Simulation summary

With r2SCAN+rVV10, we obtain for LaAuTe in P4/nmm, No. 129 a V_zz(La) of 0.85 ×10²¹ V/m², a La-site field-gradient asymmetry parameter of 0.00, a magnitude of the La quadrupole coupling constant of 4.23 MHz, a maximum lanthanum nuclear quadrupole resonance (NQR) frequency of 0.907 MHz, a V_zz(Te) of -1.58 ×10²¹ V/m² and a Te-site field-gradient asymmetry parameter of 0.00.